{"formula": "orthorhombic ordered KLi₂As₀.₅Sb₀.₅", "sg": "Pmm2", "xc": "DD-PBE0", "computed widest gap near the Fermi level [eV]": 1.551, "computed gap between filled and empty levels [eV]": 1.551}
{"formula": "trigonal In₄GaAlSb₆", "sg": "P3m1", "xc": "hybrid DFT (HSE06)", "computed widest gap near the Fermi level [eV]": 0.257, "computed gap between filled and empty levels [eV]": 0.257}
{"formula": "wurtzite GaAs", "sg": "P63mc", "case": "Te substituting for Ga, 1 in 18", "xc": "hybrid DFT (HSE06)", "remark": "doubtful", "computed widest gap near the Fermi level [eV]": 0.246, "observed": "GaAs (phase not stated): band gap 1.42 eV (approximate, undoped)"}
{"formula": "La6IrO12", "sg": "R-3", "xc": "hybrid DFT (HSE06)", "computed widest gap near the Fermi level [eV]": 2.636, "computed gap between filled and empty levels [eV]": 2.286, "largest spin moment on one atom [μB]": 1.492}
{"formula": "monoclinic Sn₃PtS₅Se₃", "sg": "Pm", "case": "tellurium incorporated on the sulfur sublattice (site 1 of 5), sublattice concentration 1/10", "xc": "DD-RSH-CAM", "computed widest gap near the Fermi level [eV]": 1.394, "computed gap between filled and empty levels [eV]": 1.394}
{"formula": "Cd3ZnSe4", "sg": "P-43m", "case": "neutral Se vacancy, 32-atom cell", "xc": "DD-RSH-CAM", "computed widest gap near the Fermi level [eV]": 2.326, "computed gap between filled and empty levels [eV]": 2.326}
{"formula": "tetragonal ordered In₀.₂₅Ga₀.₂₅Al₀.₅P", "sg": "I-42m", "xc": "hybrid DFT (HSE06)", "computed widest gap near the Fermi level [eV]": 2.332, "computed gap between filled and empty levels [eV]": 2.332}
{"formula": "HfZrSSe3", "sg": "P3m1", "case": "Sb substituting for S (next to 3 Zr), 1 in 6", "xc": "HSE06+D3(BJ)", "remark": "doubtful", "computed widest gap near the Fermi level [eV]": 0.421}